Calculated properties

r²SCAN gives cubic Cd3Te4Zn [No. 215] an average lattice thermal conductivity at room temperature of 5.214 W/m-K and an isotopically pure lattice thermal conductivity κ_pure at room temperature, averaged over x, y and z of 5.301 W/m-K.
r²SCAN gives tetragonal AgLaO8W2 [No. 82] an electron band mass of 1.42 m_e.
BLYP gives orthorhombic Al2As2InN [No. 44] a volume per atom of 21.4 Å³ per atom.
WC predicts that HfVGa [P4/nmm] has an average DOS within approximately ±0.2 eV of the Fermi level of 0.862 states/eV per atom.
GGA-PBEsol gives orthorhombic Fe3Ga [No. 71] a net spin moment of 1.63 μB/atom.
GGA-PBEsol predicts that monoclinic Cd2HfO4 [No. 12] (+2.25% (001) biaxial strain) has a volume per atom of 13.9 Å³ per atom.
r2SCAN+D3(BJ) predicts that 3R-MoS2 [R3m] (+3% uniaxial strain along [0001]) has a calculated lowest direct bandgap of 1.831 eV.
GGA-PBEsol gives tetragonal Hf2RuZr [No. 99] (constrained to the ZrTa2Ru lattice) an average DOS within approximately ±0.2 eV of the Fermi level of 1.009 states/eV per atom, a Fermi velocity averaged over the Fermi surface of 4.028 10⁵ m/s, a free-carrier plasma energy averaged over all directions of 5.558 eV, an ab-plane unscreened plasma frequency of 5.922 eV, a Drude plasma frequency for light polarized along c of 4.745 eV and a (ρλ)_avg over directions of 7.607 10⁻¹⁶ Ω m².
SevenNet-0 (machine-learned potential) gives monoclinic La3Na3S3SeTe2 [No. 8] an isotropic shear modulus μ (Hill approximation) of 14.47 GPa, an aggregate Young's modulus Y (VRH) of 37.45 GPa, a Poisson's ratio (Voigt–Reuss–Hill average) of 0.294, a longitudinal sound velocity vl (polycrystalline) of 3.406 km/s, a polycrystalline transverse sound velocity of 1.839 km/s and a Debye temperature from elastic constants of 197.5 K.
GGA-PBEsol gives ScPdIn2 [P4/mmm] a c33 of 118.6 GPa, a c44 of 59.88 GPa, a free-carrier plasma energy averaged over all directions of 4.819 eV, an ab-plane unscreened plasma frequency of 4.698 eV, a Drude plasma frequency for light polarized along c of 5.053 eV and a (ρλ)_avg over directions of 11.22 10⁻¹⁶ Ω m².
SCAN gives trigonal BeMgSe3Zn [No. 156] a harmonic mean of the directional hole effective masses of 0.381 m_e.
PET-OMAD-S+D3(BJ) (machine-learned potential) predicts that Ag2HgSnSe2S2 [C2] has a polycrystalline transverse sound velocity of 1.356 km/s and a Debye temperature from elastic constants of 157.2 K.
MACE-MPA-0 (machine-learned potential) predicts that HfTaC2 [R-3m] has a volume per atom of 11.7 Å³ per atom.
r²SCAN predicts that trigonal Al2AsBP2 [No. 156] (+0.5% (0001) biaxial strain) has a volume per atom of 18.5 Å³ per atom.
GGA-PBEsol predicts that rhombohedral BNZr3 [No. 155] has a c33 of 273.3 GPa, a c44 of 93.19 GPa, a Poisson's ratio (Voigt–Reuss–Hill average) of 0.286, a longitudinal sound velocity vl (polycrystalline) of 6.565 km/s, a polycrystalline transverse sound velocity of 3.594 km/s and a Debye temperature from elastic constants of 482.9 K.
HSE predicts that Lu2PdAg [P4/mmm] has an average DOS within approximately ±0.2 eV of the Fermi level of 0.544 states/eV per atom and a Fermi velocity averaged over the Fermi surface of 6.746 10⁵ m/s.
vdW-DF3-opt2 gives hexagonal InY2 [No. 194] ([1-100] axis strained uniaxially by -1.2%) an average DOS within approximately ±0.2 eV of the Fermi level of 1.448 states/eV per atom.
HSE gives orthorhombic GeNb2Sc2Sn [No. 74] a volume per atom of 20.2 Å³ per atom.
HSE gives trigonal HfSe10Zr4 [No. 164] ([11-20] axis strained uniaxially by +1%) a calculated E_gap of 0.98 eV.
HSE gives cubic FeGeRhRu [No. 216] an E_f of -0.58 eV/atom.
r2SCAN+rVV10 predicts that trigonal PtS4Se2Sn2 [No. 156] has a volume per atom of 22.6 Å³ per atom.
r²SCAN predicts that rhombohedral LuNaS2 [No. 166] (+1.5% (0001) biaxial strain) (remark: without LO-TO splitting) has a top zone-centre optical mode of 282 1/cm.
HSE predicts that PtAuAl2 [Fm-3m] has a calculated E_gap of 0.00 eV.
PET-MAD-S 1.6+D3(BJ) (machine-learned potential) gives Ti3N4 [Pnma] a volume per atom of 9.9 Å³ per atom.